{"compound": "amorphous SiO2 surface model (OH coverage = 4.1 nm⁻²)", "system": "band of the bend of OH bonded to Si (mixed with the Si-O stretch of OH bonded to Si; the 2nd highest in wavenumber of 3 such; 2 modes per cell), cell area 1.5 nm²", "method": "HSE06-D3(BJ)", "remark": "not checked against measurements; one small patch, and a learned potential made the glass", "infrared intensity (per cell, field normal to the surface) [km/mol]": 260}
{"compound": "β-Si3N4(0001) surface terminated with 6.0 NH2 and 6.0 NH per nm²", "system": "band of the antisymmetric N-H stretch of weakly hydrogen-bonded NH2 bonded to Si (2 modes per cell) at the reacting site after the step N-H* + Mo(NtBu)2(NMe2)2 → N-Mo(NtBu)2(NMe2)* + HNMe2, cell area 1.5 nm²", "method": "DFT-PBEsol", "remark": "not checked against measurements; the product may have lower forms; rough, from few k-points", "infrared intensity (per cell, summed over both in-plane directions) [km/mol]": 430}